Q: What does DFT (LDA) give for tetragonal AgNiTi2 (P4mm)?
A: The mean atomic volume is 14.3 Å3/atom.

Q: What does DFT (LDA) give for cubic ordered In0.875Al0.125Sb (F-43m)?
A: The mean atomic volume is 33.0 Å3/atom.

Q: What does AM05 give for hexagonal Zr2N2Se (P63/mmc) (+1% biaxial strain in the (0001) plane)?
A: The mean atomic volume is 15.1 Å3/atom.

Task: estimate the r2SCAN+SOC result for rhombohedral ordered Si0.5Ge0.5 (R-3m).
Answer: mean atomic volume 21.4 Å3/atom

Task: estimate the PET-OMAD-S (machine-learned potential) result for tetragonal MoTaV6 (P4/mmm).
Answer: mean atomic volume 13.8 Å3/atom

Task: estimate the DFT-r2SCAN result for rhombohedral Zn2CdMgS4 (R3m).
Answer: mean atomic volume 21.7 Å3/atom

Q: What does rVV10 give for trigonal GaInSSe (P3m1)?
A: The mean atomic volume is 26.3 Å3/atom.

Task: estimate the DFT-HSE06 result for D03 WTa3 (Fm-3m).
Answer: mean atomic volume 17.4 Å3/atom

Task: estimate the DFT (LDA) result for hexagonal PbMgS2 (P63mc).
Answer: mean atomic volume 24.3 Å3/atom

Q: What does optB88-vdW give for tetragonal RuLa2Ca (P4/mmm)?
A: The mean atomic volume is 31.7 Å3/atom.

Task: estimate the DFT-PBEsol result for tetragonal Al8Mg (I4/mmm).
Answer: mean atomic volume 16.8 Å3/atom

Task: estimate the DFT-HSE06 result for orthorhombic InAgSr (Imm2).
Answer: mean atomic volume 28.1 Å3/atom

Q: What does MACE-MPA-0 (machine-learned potential) give for orthorhombic W2RuTiN4 (Pmm2)?
A: The mean atomic volume is 10.4 Å3/atom.

Task: estimate the HISS result for cubic CoN (F-43m).
Answer: mean atomic volume 9.1 Å3/atom

Q: What does AM05 give for D022 ZrAl3 (I4/mmm)?
A: The mean atomic volume is 17.2 Å3/atom.

Q: What does SevenNet-0 (machine-learned potential) give for monoclinic Pt2PdZrSc2 (C2/c) (-1% biaxial strain in the (001) plane)?
A: The mean atomic volume is 19.2 Å3/atom.

Task: estimate the optPBE-vdW result for hexagonal HfS (P63/mmc).
Answer: mean atomic volume 17.3 Å3/atom

Q: What does rev-vdW-DF2 give for rhombohedral SnCdLi2Br6 (R3) (-1.5% biaxial strain in the (10-10) plane)?
A: The mean atomic volume is 27.3 Å3/atom.

Task: estimate the DFT-PBEsol result for orthorhombic Rb3KBr2Cl2F4 (Amm2).
Answer: mean atomic volume 24.7 Å3/atom

Task: estimate the r2SCAN+rVV10 result for monoclinic Al4Cu2NiCoPt2 (Cm).
Answer: mean atomic volume 14.2 Å3/atom

Q: What does DFT-PBEsol give for orthorhombic In2Te (Cmcm)?
A: The mean atomic volume is 29.4 Å3/atom.

Task: estimate the PET-MAD-S 1.6 (machine-learned potential) result for Al2WMo (P4mm).
Answer: mean atomic volume 15.3 Å3/atom

Task: estimate the HSE12s+SOC result for tetragonal Al2IrRu3Ti2 (P4/mmm).
Answer: mean atomic volume 13.6 Å3/atom

Q: What does SG4 give for In3GaSbAs3 (Amm2) (+3.6% biaxial strain in the (100) plane)?
A: The mean atomic volume is 29.6 Å3/atom.

Task: estimate the DFT-PBEsol result for orthorhombic Rh2Ta (Cmmm) (-1.6% biaxial strain in the (001) plane).
Answer: mean atomic volume 14.4 Å3/atom

Q: What does DFT-r2SCAN give for Ag3BiTe4 (C2/m)?
A: The mean atomic volume is 27.9 Å3/atom.

Task: estimate the optB88-vdW result for tetragonal HfFe4Si3 (P4/mmm) (-3% biaxial strain in the (001) plane).
Answer: mean atomic volume 11.4 Å3/atom

Task: estimate the DFT-r2SCAN result for orthorhombic Pb3BaS4 (Cmmm) (+0.8% uniaxial strain along [010]).
Answer: mean atomic volume 28.4 Å3/atom

Q: What does DFT (LDA) give for hexagonal ordered In0.25Al0.75Te (P63mc)?
A: The mean atomic volume is 31.0 Å3/atom.

Task: estimate the MACE-MPA-0 (machine-learned potential) result for tetragonal CuAgCa (P4/nmm).
Answer: mean atomic volume 21.8 Å3/atom

Q: What does r2SCAN+D3(BJ)-ATM give for orthorhombic TaAgTlKSe4 (I222)?
A: The mean atomic volume is 27.2 Å3/atom.

Task: estimate the DFT-HSE06 result for α-ThSi2-type LaGe2.
Answer: mean atomic volume 23.9 Å3/atom